Calculated properties

gaseous LuI, name: lutetium monoiodide / ωB97X-D3(BJ) / Lu-I internuclear distance: 2.698 Å
gaseous LuI2, name: lutetium diiodide / ωB97X-D3(BJ) / Lu–I distance (center to ligand): 2.717 Å / I-Lu-I bond angle: 142 degrees